HISS run on O_i near the a-HfO2/a-InGa3Zn2O8 interface, z = 3.4 Å into a-HfO2 (z = 0 at interface 2), bonding neighbors: q = +2, 2 Hf + 1 O, and q = -2, 3 Hf (remark: one site in one model; includes a wider rearrangement of the stack; not converged with the cell's size; the same calculation in HSE06 missed its lab check) finished: +2/+1 trap level above the valence band edge of amorphous InGa3Zn2O8 = 1.12 eV